Calculated properties

We ran DFT (r2SCAN) on the recoil ejection of HfCl2 from the surface of reconstructed clean monoclinic HfO2(001) after O → 2 Cl replacement at a density of 2.8 per nm² (kick along the outward normal to the group HfCl2 as a whole with ligands that it shared with its neighbours, which has 3 Hf-O and 2 Cl-Hf bonds to the surface and whose Hf lies 2.27 Å below the highest atom, 1.06 nm² cell at 0 K) and found that its average Bader charge on the bonded O neighbours prior to recoil is -1.26 e.